Simulation summary

Formula	Symmetry	Case	Theory	Remark	Result
amorphous Ta2O5 with 4.7 OH per 100 Å² of surface	-	reaction C2H5O* → C2H4 + O* + H* at a full inhibitor layer of ethanol (bound by EtOH + OH* → C2H5O* + H2O; 4.7 per nm²), surface cell area 1.27 nm²	transition-state theory on r2SCAN+rVV10	this method missed its lab check on layers' densities and losses; one patch of a glass that a learned potential made; the slab has a lower form	log10 k_des (k_des in s⁻¹) for the gaseous product at 250 °C 12.3
cubic Mo3Al(110)	Pm-3n, no. 223	outer planes as cut: Al2/Mo2/Mo2/Mo2 at depths of 0.0/0.9/1.8/2.6 Å	RPBE//rev-vdW-DF2	not checked against measurements	E_surf (at mid-range chemical potentials) 2.18 J/m2
formation of [SiF(OH)3] and H2O from [Si(OH)4] and HF in aqueous solution	-	-	ωB97M-V/SMD//B3LYP-D4 with 12 explicit outer waters	not checked against measurements, and ωB97M-V/SMD's mean absolute error on binding constants is 1.8 log units	log K at 25 °C 2.5; standard molar Gibbs energy of reaction at 25 °C -14.4 kJ/mol
one Ni atom on free-standing monolayer 1H-TaS2 with one S vacancy in the upper face	-	where it lands from below	rev-vdW-DF2	-	net Bader charge of Ni 0.17 e; μ_Ni (Hirshfeld) 0.00 μB; M_tot 0 μB; nearest-neighbour Ni–S distance 2.11 Å; nearest-neighbour Ni–Ta distance 2.62 Å
SiMe3(OMe) adsorbed on fluorinated monoclinic HfO2(-111), with 18.3 F per nm²	-	molecularly adsorbed at 0.76 per nm²	HSE06-D3//r2SCAN+rVV10	not checked against measurements; the surface is metastable, as it has a lower form; a bond of the surface opens	adsorption energy E_ads (negative = exothermic) -1.27 eV
scandium-doped ZrO2 in the polar Pca2_1 phase, Sc on 6.25% of cation sites with compensating V_O on 1.56% of O sites	-	-2% biaxially strained (001) film, disorder represented by a single Zr30Sc2O63 SQS, concerted polarization flip along the tetragonal pathway	HSE06 on r2SCAN+rVV10 geometries	not checked against measurements	energy barrier for polarization reversal 29.5 meV per formula unit
single N-for-O substitution in a low-density model of amorphous InGaZnO4 at 5.24 g/cm³	-	net defect charge 0, nitrogen forming bonds of 1.85 and 1.91 Å to gallium and 1.92 Å to zinc	r2SCAN meta-GGA	a learned potential made the glass	q_Bader of that N -1.17 e
Se⁺ production in the gas phase through e⁻ + SeH → Se⁺ + H + 2e⁻	-	-	PBE0-D3(BJ)//ωB97X-D3(BJ)	not checked against measurements	thermodynamic threshold energy at 0 K 12.90 eV